At the transition-state theory on optB88-vdW//r2SCAN+rVV10 level, HfI4 adsorbed on a full inhibitor layer of butanethiol (bound by BuSH → C4H9S* + ½ H2; 6.1 per nm²), less one molecule per cell, on clean Cu(111) (1.48 nm² supercell) (remark: not checked against measurements; with estimated vibrations) shows an Arrhenius activation energy for molecular desorption (250 °C) of 0.71 eV, a log10(k_des/s⁻¹) for molecular desorption at 150 °C of 9.3, a log10(k_des/s⁻¹) for molecular desorption at 250 °C of 10.9 and a log10(k_des/s⁻¹) for molecular desorption at 350 °C of 12.0.

According to RPBE on rescaled r2SCAN geometries, a neutral vacancy on the W sublattice (V_W) in WN [Pm-3m] (Δμ_W = 0 relative to the pure element) (remark: not checked against measurements) has a formation energy E_f of 3.71 eV.

At the RPBE//rev-vdW-DF2 level, CH3NHC on the (111) surface of nickel (remark: the same calculation in rev-vdW-DF2 missed its lab check) shows a formation energy referenced to gas-phase CH4, NH3 and H2 of 2.60 eV.

At the r2SCAN meta-GGA level, the 10 non-hydroxyl O atoms (those within 4 Å of the defect) at interstitial H (charge -1; as a hydroxyl; nearest metals Zn at 2.5 Å, Ga at 2.7 Å, Zn at 2.7 Å, In at 2.8 Å and Zn at 2.8 Å) in InGaZnO4 (amorphous) (remark: not checked against measurements; a learned potential made the glass; metals trap two of the electrons, and in HSE06 such forms are almost never as stable as charge +1; includes a lasting rearrangement of the glass; without the cell's charged background, about 0.2 eV higher per unit of positive charge) shows an average initial-state O 1s core-level binding energy shift relative to the same atoms in the defect-free structure of 0.13 eV.

At the HSE06+rVV10 on r2SCAN+rVV10 geometries level, one Co atom on substrate-free monolayer 1H-MoTe2 with an isolated O_Te point defect in the top Te sublayer (at its adsorption site for approach from above, sheet supercell of 63 atoms) shows a highest occupied eigenvalue aligned to the electrostatic vacuum potential on the atom's side of -5.24 eV and an absolute LUMO level on the vacuum scale, atom side of -3.93 eV.

According to r2SCAN+rVV10//rev-vdW-DF2, the decomposition of chemisorbed or physisorbed CH3 to surface-bound CH2 and H on Al/Rh-terminated RhAl(110) (remark: the same calculation in rev-vdW-DF2 missed its lab check) has an Ea from the adsorbed reactant of 0.70 eV.

At the ωB97M-V//ωB97X-D3(BJ) level, the gas-phase dissociation CoCl2(NH2)⁻ → CoCl2 + NH2⁻ (remark: not checked against measurements) shows a dissociation energy at 0 K of 4.19 eV.

According to rev-vdW-DF2, the reaction chain-C6* → 2 CCC* on Al/Co-terminated CoAl(110) (chain-C6: a chain of bare carbon atoms) (remark: not checked against measurements; the program warned about an electronic state) has a reaction energy with each species adsorbed separately of 0.08 eV.

According to r2SCAN+rVV10, the reaction SnH4(g) → SnH3* + H* (dissociative adsorption; SnH3 goes to the Si adatom and H to the Si rest atom) at an adatom and the nearest rest atom (bare Si and bare Si) on clean Si(111)-(2×2) with adatoms (1.54 nm² surface cell) (remark: this method missed its lab check on barriers; a barrierless path may exist; a lower path may exist) has an Ea (relative to the adsorbed state) of 0.11 eV, an energy of the transition state above the separated reactants of -0.17 eV and an overall activation energy, largest rise from any state to a later one of 0.11 eV.

According to DD-r2SCAN + one-dimensional multiphonon theory with HSE06 coupling, As on O's site in β-Ga2O3 [C2/m] (on the O site with 3 Ga neighbours at a mean 1.91 Å, net spin 1 μB at charge 0 and 0 μB at charge -1) (remark: one charge is never the lowest (negative U); such values missed their lab check badly, and real capture can be far faster) has an electron-capture cross section of the 0 charge state at 300 K, direct multiphonon process of 1.7e-16 cm².

At the r2SCAN with semicore states level, an In atom (bonded to 6 O at 2.10 to 2.45 Å) in amorphous In-Ga-Zn-O (In:Ga:Zn = 3:1:2) (no defects, quench #2) (remark: such values missed their lab check, which had only other elements; a learned potential made the glass) shows a C_Q(¹¹⁵In) of -265 MHz.

At the harmonic transition-state theory on optB88-vdW//rev-vdW-DF2 level, the reaction Mo(N(CH3)2)* → Mo(CH3NCH2)* + H* on Mo/N-terminated β-Mo2N(001) (remark: the same calculation in rev-vdW-DF2 missed its lab check on barriers; the barrier may be too low, as DFT didn't follow the whole path) shows a log10 of the forward rate constant in s⁻¹ at 200 °C of 5.3, a log10 of the forward rate constant in s⁻¹ at 300 °C of 6.8, a log10 of the forward rate constant in s⁻¹ at 400 °C of 7.9 and a log10 of the reverse rate constant in s⁻¹ at 300 °C, per site at unit coverages of 5.9.

According to r2SCAN+rVV10, Ta(NtBu)(NEt2)3 adsorbed on bare C54-TiSi2(001) (coverage 0.64 per nm², intact) (remark: partly dissociated, with a bond stretched by over 18%; the thin slab distorts; the surface is metastable, as it has a lower form; at best metastable, as a reacted form is lower in r2SCAN+rVV10; a bond of the surface opens) has a shortest adsorbate–surface Ta–Si distance of 2.78 Å, a shortest adsorbate–surface C–Ti distance of 2.69 Å, a shortest adsorbate–surface H–Ti distance of 2.15 Å, a shortest adsorbate–surface N–Ti distance of 2.09 Å, a largest Δd(Ta-N) on adsorption of 0.403 Å and a largest Δd(C-N) on adsorption of 0.028 Å.

At the r2SCAN+rVV10//rev-vdW-DF2 level, P-precovered Rh(111) (5.1 P per nm²) with adsorbed PF3 (surface cell area 1.57 nm²) (remark: the same calculation in rev-vdW-DF2 missed its lab check on clean surfaces; the surface itself rearranges; the slab's lower magnetic state isn't used; the clean surface's cell may differ in width) shows a weakening of adsorption relative to the clean surface (positive if weaker) of 0.41 eV.

According to optB88-vdW//r2SCAN+rVV10, an inhibitor layer of thiophene (bound by thiophene → C4H3S* + ½ H2) on bare TiN(100) (1.78 nm² cell) (remark: r2SCAN+rVV10 missed its lab check on layers' densities and losses; its electronic state is in doubt; this layer may not form) has a reaction energy per added molecule from 3.4 to 3.9 per nm² of -0.40 eV and a reaction energy per added molecule from 3.9 to 4.5 per nm² of 0.15 eV.

At the r2SCAN+rVV10 level, atomic Cl adsorbed on zinc-blende ZnS(110), with one H2S for each top Zn, a third of them split into SH and H (coverage 0.82 per nm², reacted: on 1 Zn, H2S came loose from the slab, and in the surface 1 S-Zn bond opened) (remark: not checked against measurements; the surface is metastable, as it has a lower form; other products may be lower) shows a reaction energy for chemisorption from the gas, with reaction at the surface (negative = exothermic) of -1.84 eV.